First-principles data

Tl₂SeBr₆ in I4/m, #87 / HSE06 / a 7.406 angstrom / lattice constant c 10.85 angstrom / theoretical density 5.399 g/cm³ / ⟨d_NN⟩ 2.778 angstrom / mean bond length at the Tl site for 12-fold coordination 3.755 angstrom
tetragonal barium peroxide / HSE06 / a 3.804 angstrom / lattice constant c 6.857 angstrom / theoretical density 5.666 g/cm³ / ⟨d_NN⟩ 1.877 angstrom / minimum first-shell distance around Ba 2.695 angstrom / maximum first-shell bond length around barium 2.789 angstrom [experimental value: a = 3.807, c = 6.83 Å, density = 5.43 g/cm³ (tetragonal)]
Ta₂WCu in Fm3̄m, #225 / r2SCAN / a 6.361 angstrom / theoretical density 15.72 g/cm³ / ⟨d_NN⟩ 2.755 angstrom
Ca₆ZrSe₈ in Fm3̄m, #225 / r2SCAN / a 11.78 angstrom / theoretical density 3.916 g/cm³ / ⟨d_NN⟩ 2.847 angstrom
ZrTi₂Se₆ in P3̄m1, #164, uniaxial [11̄00] strain of -2.4% / r2SCAN+D3(BJ) / a 3.569 angstrom / lattice constant c 18.29 angstrom / theoretical density 5.364 g/cm³ / ⟨d_NN⟩ 2.578 angstrom / minimum first-shell distance around Ti 2.544 angstrom / maximum first-shell bond length around titanium 2.567 angstrom
bcc sodium, ε_biax = -2.25% in the (111) plane / r2SCAN / a 4.186 angstrom / ⟨d_NN⟩ 3.593 angstrom / minimum first-shell distance around Na 3.593 angstrom [experimental value: unstrained Na (bcc, Im-3m): a = 4.291 Å]
VTaGe4 in C2/m, at 5 GPa / r2SCAN / a 8.887 angstrom / unit-cell parameter b 3.285 angstrom / lattice constant c 6.576 angstrom / theoretical density 9.726 g/cm³ / ⟨d_NN⟩ 2.657 angstrom / minimum first-shell distance around Ge 2.643 angstrom
B₂PSb in R3m, #160, ε_biax = +1.5% in the (0001) plane / r2SCAN / a 3.521 angstrom / lattice constant c 17.02 angstrom / theoretical density 4.753 g/cm³ / ⟨d_NN⟩ 2.047 angstrom / minimum first-shell distance around P 1.933 angstrom / maximum first-shell bond length around phosphorus 2.121 angstrom
Si₃C in Imm2, #44, ε_biax = -1.5% in the (001) plane / r2SCAN / a 3.363 angstrom / unit-cell parameter b 11.34 angstrom / lattice constant c 6.132 angstrom / theoretical density 2.734 g/cm³ / ⟨d_NN⟩ 1.983 angstrom / minimum first-shell distance around Si 1.985 angstrom
B₅N₃PAs in Imm2, #44, P = 8 GPa / r2SCAN / a 2.836 angstrom / unit-cell parameter b 2.847 angstrom / lattice constant c 20.04 angstrom / theoretical density 4.145 g/cm³ / ⟨d_NN⟩ 1.712 angstrom / minimum first-shell distance around B 1.644 angstrom
SrLi₂GeS₂Se₂ in C2, #5 / PBEsol / a 10.25 angstrom / unit-cell parameter b 6.691 angstrom / lattice constant c 6.695 angstrom / theoretical density 3.749 g/cm³ / ⟨d_NN⟩ 2.420 angstrom / ∠(a, c) of the conventional cell 130.1 deg
CaMg₂S₃ in P3̄m1, #164 / r2SCAN / a 3.792 angstrom / lattice constant c 9.305 angstrom / theoretical density 2.649 g/cm³ / ⟨d_NN⟩ 2.654 angstrom